We ran r²SCAN+rVV10 on polar o-HfO$_2$ with 3.12% of the cations replaced by Sr and 1.56% of the O sites left vacant as compensation (on a (001) polar-phase template at +1% epitaxial strain, in its own energetically favored orientation, one Hf$_{31}$SrO$_{63}$ quasirandom configuration) (remark: not checked against measurements) and found that its pseudocubic lattice parameter, shortest axis is 5.002 Å, its intermediate pseudo-cubic cell parameter is 5.073 Å and its maximum pseudocubic lattice parameter is 5.296 Å. We ran r²SCAN+rVV10 on monoclinic (P21/c) HfO2 with Sr on 6.25% of the cation sites and compensating vacancies on 3.12% of the O sites (clamped to the polar phase's (001) plane at 0% biaxial strain, in its own lowest orientation, one quasi-random Hf30Sr2O62 cell) (remark: not checked against measurements) and found that its calculated band gap (counting any defect levels) is 3.89 eV. When a hydrogen interstitial defect in monoclinic ZrO$_2$ (total magnetic moment 1 μB for q = 0 and 0 μB for q = -1, metastable configuration at q = 0) is calculated with HSE06 (remark: one charge is never the lowest (negative U); the host also self-traps holes; such values missed their lab check), the photoluminescence linewidth at 0 K for recombination of a valence-band hole with the defect in charge state -1 is 0.58 eV. We ran r2SCAN on a Zn atom (bonded to 4 O; to 5 O without the defect; 2.25 Å from the defect) at an O vacancy (charge 0; the missing O was bonded to 1 Ga and 3 Zn; nearest metals Zn at 1.7 Å, Ga at 1.8 Å, Zn at 2.2 Å, Zn at 3.3 Å and Zn at 3.5 Å) in amorphous InGaZnO4 of low density (5.53 g/cm³) (remark: such values missed their lab check; a learned potential made the glass) and found that its ⁶⁷Zn quadrupolar coupling constant C_Q is -32.9 MHz and its EFG asymmetry parameter η is 0.77. When an O atom (neighbours Ga at 2.07 Å (which has 5 O), In at 2.19 Å (5 O), In at 2.24 Å (6 O), In at 2.57 Å (6 O); 1.59 Å from the defect) at an O vacancy (charge +1; the missing O was bonded to 1 In and 2 Ga; nearest metals Ga at 1.7 Å, In at 1.9 Å, Ga at 2.3 Å, In at 2.7 Å and Ga at 3.5 Å) in a-InGaO (In:Ga = 1:2) is calculated with LAK on r²SCAN geometries (remark: a learned potential made the glass; this form is never the stable one in HSE06), the s-orbital spin population in the atom's PAW sphere is 0.012 electrons and the atomic p spin population (PAW sphere) is 0.070 electrons. We ran r²SCAN+rVV10//rev-vdW-DF2 on CH$_3$NC(CH$_3$)N(ads) on the mixed Sc–Si termination of ScSi(010) (unit cell edges c < a < b) (remark: the same calculation in rev-vdW-DF2 missed its lab check; the program warned about an electronic state) and found that its ΔE$_f$ (vs. CH$_4$(g), NH$_3$(g), H$_2$(g)) is 2.11 eV. When fcc Rh Σ9 (221)[1$\bar{1}$0] symmetrical tilt grain boundary with H impurity (solute coverage of one atom per 0.87 nm²) is calculated with r2SCAN (remark: not checked against measurements; the host has moments that may be an artifact), the ΔE$_{seg}$,FS from interstitial bulk Rh, minimum-energy site on either fracture surface, negative if bound is -0.88 eV. We ran r²SCAN+rVV10 on (Zn, Si) co-doped layered hexagonal AlN with 8.33% Zn and 8.33% Si on the cation sites, layers held flat (pinned to the wurtzite polymorph's (0001) surface mesh, biaxial in-plane strain of +3%, cation disorder from a single Al$_{40}$Zn$_4$Si$_4$N$_{48}$ SQS) (remark: not checked against measurements) and found that its ΔE vs. wurtzite film is 249.1 meV per formula unit. When an isolated neutral Rb–Re atom pair (lowest electronic state found, classical scattering, repulsive part of the potential, vs. center-of-mass energy) is calculated with scalar-relativistic ωB97M-V (remark: not checked against measurements), the transport cross section at 100 eV is 5.08 Å², the transport cross section at 300 eV is 3.26 Å², the transport cross section at 1000 eV is 1.84 Å² and the transport cross section at 3000 eV is 1.02 Å². When the reaction Ga(CH3COO)3* + 3 H* (on O) → Ga vacancy holding 3 H + Ga(CH3COO)3(g) at a top Ga atom (originally bonded to 3 O) on bare β-Ga2O3(010) (1.37 nm² cell) is calculated with HSE06-D3(BJ)//r²SCAN+rVV10 (remark: not checked against measurements; a state may be metastable; the surface is metastable, as it has a lower form), the desorption energy of the volatile etch product is 5.09 eV. When a vacancy on the oxygen sublattice in zircon-type HfSiO$_4$ (charge -1, spin 1/2, about Cs symmetry, nucleus: O with 1 Si at 1.62 Å and 2 Hf at 2.10 to 2.24 Å, 2.24 Å from the atom with the most spin, mean of 2 alike) is calculated with r²SCAN on HSE06 geometries (remark: this charge is never the stable one), the quadrupolar coupling constant χ of oxygen-17 is -2.88 MHz and the spin-up minus spin-down electron count in the atom's Voronoi cell is 0.040 electrons. We ran ωB97M-V//ωB97X-D3(BJ) on the gas-phase dissociative electron attachment e⁻ + SnCl2(SMe2) → SnCl(SMe2)⁻ (as loosely held pieces) + Cl (remark: not checked against measurements) and found that its thermodynamic threshold (T = 0 K) is 3.15 eV. We ran r²SCAN+rVV10 on acetone adsorbed on diamond(100)-(2×1), with one H on each dimer atom (molecularly adsorbed at 0.99 per nm²) and found that its slab deformation energy is 0.00 eV, its ΔE$_{def}$ of the adsorbate is 0.00 eV, its ΔE$_{int}$ of the deformed adsorbate and slab is -0.33 eV and its E$_c$^nl contribution to E$_{ads}$ is -0.24 eV. We ran rev-vdW-DF2//r²SCAN+rVV10 on the reaction [C4H9O3P]H* + HfCp(NMe2)3 → [C4H9O3P]Hf(C5H5)(NMe2)2* + HNMe2 (HfCp(NMe2)3 = (cyclopentadienyl)tris(dimethylamido)hafnium) at a full inhibitor layer of butylphosphonic acid (bound by BuPO3H2 → PC4H10O3* + ½ H2; 5.7 per nm²), less one molecule per cell, on clean Ru(0001) surface (in-plane cell area 1.57 nm²) (remark: not checked against measurements; an unconfirmed saddle; the reference layer relaxed to a lower form) and found that its E$_{TS}$ relative to the separated reactants is 1.96 eV and its activation barrier relative to the adsorbed state is 2.52 eV. When interstitial Al in β-Si3N4 (P63/m) (charge +3, no free-carrier scattering, 1e20 defects/cm³) is calculated with r²SCAN + T-matrix and Boltzmann transport (remark: this method missed its lab check on dopants that give free carriers; the defect's scattering is probably a little low; this method makes the pure crystal's conductivity far too high), the average inverse phonon lifetime due to defects at 2 THz is 0.52 ns⁻¹, the average inverse phonon lifetime due to defects at 3 THz is 5.9 ns⁻¹, the average inverse phonon lifetime due to defects at 4 THz is 130 ns⁻¹, the average inverse phonon lifetime due to defects at 6 THz is 77 ns⁻¹, the average inverse phonon lifetime due to defects at 8 THz is 93 ns⁻¹ and the average inverse phonon lifetime due to defects at 12 THz is 65 ns⁻¹. We ran B2GP-PLYP-D3(BJ)//ωB97X-D3(BJ) on the gas-phase dissociation WF6(NHMe2) → WF6 + HNMe2 (remark: not checked against measurements) and found that its bond dissociation energy at 0 K is 0.69 eV. We ran PBEsol (partly with r²SCAN force constants) + T-matrix and Boltzmann transport on oxygen incorporated on the phosphorus sublattice in zinc-blende InP (F$\bar{4}$3m, No. 216) (q = +1, defect density 1×10²⁰ cm⁻³, without phonon-carrier scattering) (remark: the same calculation in r2SCAN missed its lab check on dopants that give free carriers; the defect's scattering is probably a little low; the change in the bonds probably reaches beyond the atoms calculated) and found that its κ$_L$ at 200 K is 50.9 W m-1 K-1, its κ$_L$ at 400 K is 24.6 W m-1 K-1 and its κ$_L$ at 600 K is 15.2 W m-1 K-1. We ran r2SCAN on Ta6S (P-1) (r2SCAN structure, axes a < c < b) and found that its ⟨v$_F$⟩ is 2.52 ×10⁵ m/s. When the reaction SiH3(NiPr2) → SiH2(NiPr2)* + H* (SiH3(NiPr2) = (diisopropylamino)silane) at a full inhibitor layer of butanethiol (bound by BuSH → C4H9S* + ½ H2; 6.1 per nm²), less one molecule per cell, on bare Cu(111) (1.48 nm² cell) is calculated with r²SCAN+rVV10, the reacting Si-H distance at the transition state is 1.93 Å, the reacting Si-Cu distance at the transition state is 2.30 Å and the reacting H-Cu distance at the transition state is 1.61 Å. We ran ωB97M-V/SMD//B3LYP-D4 on the 1st TS of Si-O scission in SiO$_2$ wet etching (etchant HCl, water solvent, cluster model Si(OH)$_3$-OSiH$_3$) (3 further explicit waters, etchant at 1 mol/L, its parts already together, associative path; at this point: Si-Cl forms and 2 H transfers) and found that its Wiberg bond index of the Si–O bond to the leaving group is 0.44, its central Si atomic charge (IAO) is 1.77 e, its IAO atomic charge on the departing O atom is -0.88 e and its Si-Cl Wiberg bond order (forming bond) is 0.56. When substitutional Ag at a lattice site 4.0 Å below the stepped Mo(321) surface is calculated with BEEF-vdW on rescaled rev-vdW-DF2 geometries (remark: the same calculation in rev-vdW-DF2 missed its lab check on pure metals), the formation energy of substitutional Ag on the Mo site (referenced to the elemental solids) is 1.98 eV. We ran LDA on TiO$_2$ (rutile phase, 8-f.u. supercell, 1 Ti replaced with Si) (stress-free, space group C2/m, the ideal rutile cell's axes a ≤ b) (remark: not checked against measurements) and found that its unit cell parameter a is 4.506 Å, its lattice parameter b is 4.506 Å, its c-axis length is 2.895 Å, its V/Z is 29.39 Å^3 and its maximum deviation of the cell angles from 90° is 0.1 °. When the reaction 2 Ni(acac)2(g) + 1/2 Si2Cl6(g) + 7/2 H2(g) → Ni2Si(s) + 4 CH3C(O)CHCCH2(g) + 3 HCl(g) + 4 H2O(g) (acac: acetylacetonate) is calculated with ωB97M(2) with measured sublimation enthalpies and rev-vdW-DF2's formation energy of the solid (remark: the same calculation in ωB97M-V missed its lab check), the reaction enthalpy at 298 K is 7.83 eV. We ran HISS on Si on Ga's site next to a vacancy of N in wurtzite GaN (P63mc) (net spin 1 μB at charge +3 and 0 μB at charge +2, in a metastable form at charge +3) (remark: one charge is never the lowest (negative U); the pair isn't bound at some charges) and found that its configuration-coordinate difference ΔQ between the q = +3 and q = +2 equilibrium geometries is 3.02 amu^½ Å and its largest shift in atomic position between the relaxed +3 and +2 charge states is 0.30 Å.